silver tetracyanoborate in P-43m, Se<sub>N</sub>, substitution level 1/16 / PET-OMat-S+D3(BJ) (machine-learned potential) / ΔE<sub>sub</sub> 2.32 eV
TaCo<sub>2</sub> in Fd-3m, In<sub>Co</sub>, substitution level 1/16 / TM (remark: doubtful: it includes the strain energy of another functional's geometry) / ΔE<sub>sub</sub> 1.45 eV
tantalum disulphide in R-3m, Ga<sub>Ta</sub>, substitution level 1/8 / GAM (remark: doubtful: it includes the strain energy of another functional's geometry) / ΔE<sub>sub</sub> 1.33 eV
Ti<sub>2</sub>GaC MAX phase in P6<sub>3</sub>/mmc, Cl<sub>C</sub>, substitution level 1/8 / vdW-DF3-opt1 (remark: doubtful: it includes the strain energy of another functional's geometry) / ΔE<sub>sub</sub> 1.26 eV
BaSr<sub>4</sub>Zn in P4/mmm, In<sub>Zn</sub>, substitution level 1/4 / r2SCAN (remark: doubtful) / ΔE<sub>sub</sub> -0.82 eV
wolframite-type gallium orthotantalate, Bi<sub>Ta</sub>, substitution level 1/8 / r2SCAN / ΔE<sub>sub</sub> 8.12 eV
IrN2 in P21/c, Sb substituting for Ir, 1 in 16 / SevenNet-l3i5 (machine-learned potential) / ΔE<sub>sub</sub> 0.25 eV
UO2F2, S substituting for F in a sheet, 1 in 14 / BEEF-vdW (remark: doubtful: it includes the strain energy of another functional's geometry) / ΔE<sub>sub</sub> 5.51 eV
CdHgZnS<sub>3</sub> in Pmm2, Ga<sub>Zn</sub> (site 2 of 2), substitution level 1/4 / PET-OMat-S (machine-learned potential) / ΔE<sub>sub</sub> 0.50 eV
δ-Sb<sub>2</sub>Te, P<sub>Te</sub> (6-fold site), substitution level 1/12 / MACE-MPA-0 (machine-learned potential) (remark: doubtful: it includes the strain energy of another functional's geometry) / ΔE<sub>sub</sub> 1.06 eV
FeCo<sub>5</sub> in P-62m, Ru<sub>Fe</sub>, substitution level 1/6 / r2SCAN / ΔE<sub>sub</sub> 0.33 eV
La<sub>8</sub>Rh<sub>5</sub>Co in I-4, Pd<sub>Rh</sub> (site 1 of 2), substitution level 1/10 / HSE06 / ΔE<sub>sub</sub> -0.18 eV
ZrAu in P4/nmm, Ag<sub>Au</sub>, substitution level 1/16 / r²SCAN+SOC (remark: doubtful: it includes the strain energy of another functional's geometry) / ΔE<sub>sub</sub> 0.92 eV
HgZnSTe in P2, Sb<sub>Te</sub> (next to 1 Hg and 3 Zn), substitution level 1/6 / r²SCAN+D3(BJ)+SOC (remark: doubtful: it includes the strain energy of another functional's geometry) / ΔE<sub>sub</sub> 1.36 eV
Si<sub>11</sub>C in P-4m2, Ge<sub>Si</sub> (site 4 of 6), substitution level 1/44 / optB88-vdW (remark: doubtful: it includes the strain energy of another functional's geometry) / ΔE<sub>sub</sub> 0.19 eV
NaRuBi<sub>2</sub>O<sub>6</sub> in R3, N<sub>O</sub> (3-fold site), substitution level 1/18 / HSE06 (remark: doubtful: it includes the strain energy of another functional's geometry) / ΔE<sub>sub</sub> 2.68 eV